Within LAK on r2SCAN geometries, an O atom (bonded to 3 In and 1 Zn; 2.66 Å from the defect) at an O vacancy holding one H (charge -1; as H on metal; the missing O was bonded to 3 In and 1 Zn; nearest metals In at 1.7 Å, Zn at 2.0 Å, In at 2.5 Å, In at 2.7 Å and In at 2.8 Å) in amorphous InGaZnO4 of low density (5.53 g/cm³) (remark: such values missed their lab check; a learned potential made the glass; it may ionize in a larger cell; metals trap two of the electrons, and in HSE06 such forms are almost never as stable as charge +1; the sign means little, as η is near 1) is found to have a ¹⁷O QCC (C_Q) of 2.27 MHz.